K2Cu3(SeO3)4 (space group P-1), (010) surface, ending in K over O / r²SCAN / outward relaxation of surface K atoms relative to the slab center -0.11 angstrom
monoclinic SrTiO3 (strontium titanate) (space group P21/m), (001) slab, O-terminated, with Sr beneath / r²SCAN / outward relaxation of surface O atoms relative to the slab center -0.10 angstrom
ScPdSi (space group Pnma), (001) surface, ending in Sc over Si / r²SCAN / outward relaxation of surface Sc atoms relative to the slab center -0.24 angstrom
rhombohedral BaSnF6 (barium hexafluorostannate) (space group R-3), (14-50) slab, terminated by F (out of BaSnF2), with a half layer of F, a half layer of F, BaSnF (out of BaSnF2) and 2 F beneath / r²SCAN / outward relaxation of surface F atoms relative to the slab center -0.04 angstrom
triclinic Gd2B4O9(100) surface (space group P-1), O-terminated, with a half layer of B, O, Gd, O and 3 O beneath / r²SCAN / outward relaxation of surface O atoms relative to the slab center -2.05 angstrom
tetragonal LaTiNbIr2(001) surface (space group I-4m2), terminated by a half layer of La, with Ir beneath / r²SCAN / outward relaxation of surface La atoms relative to the slab center -0.22 angstrom
NaCl-type praseodymium monoxide(100) surface, PrO-terminated, with PrO beneath / r²SCAN / outward relaxation of surface Pr atoms relative to the slab center -0.03 angstrom / outward relaxation of surface O atoms relative to the slab center -0.03 angstrom
EuCl2 (space group Pnma), (001) surface, ending in Cl over Eu, Cl and Cl / r2SCAN+rVV10 / outward relaxation of surface Cl atoms relative to the slab center 0.13 angstrom
tetragonal BaMg4Sn2(211) surface (space group P42/mnm), Mg-terminated, with MgSn beneath / r²SCAN / outward relaxation of surface Mg atoms relative to the slab center -0.09 angstrom
rhombohedral BaSrNF(11-20) surface (space group R3m), BaSrNF-terminated, with BaSrNF beneath / r²SCAN / outward relaxation of surface Ba atoms relative to the slab center 0.52 angstrom / outward relaxation of surface Sr atoms relative to the slab center -0.33 angstrom / outward relaxation of surface N atoms relative to the slab center -0.25 angstrom / outward relaxation of surface F atoms relative to the slab center -0.55 angstrom
NaCl-type praseodymium arsenide(111) surface, terminated by a half layer of Pr, with As beneath / r2SCAN+rVV10 / outward relaxation of surface Pr atoms relative to the slab center -0.36 angstrom
kononovite (NaMg(SO4)F), (100) slab, O-terminated, with O and NaMgSF beneath / r²SCAN / outward relaxation of surface O atoms relative to the slab center 0.03 angstrom
Na2S2O7 (space group P-1), (100) surface, ending in O over NaO / r²SCAN / outward relaxation of surface O atoms relative to the slab center 0.08 angstrom
cubic BaIrP(100) surface (space group P213), Ir-terminated, with Ba beneath / r²SCAN / outward relaxation of surface Ir atoms relative to the slab center -0.51 angstrom
rhombohedral Ba3Gd4O9(10-11) surface (space group R32), O-terminated, with BaO beneath / r²SCAN / outward relaxation of surface O atoms relative to the slab center -0.43 angstrom
orthorhombic Li4Nd3Ge4(100) surface (space group Immm), Li4Nd3Ge4-terminated, with Li4Nd3Ge4 beneath / r²SCAN / outward relaxation of surface Li atoms relative to the slab center 0.27 angstrom / outward relaxation of surface Nd atoms relative to the slab center -0.17 angstrom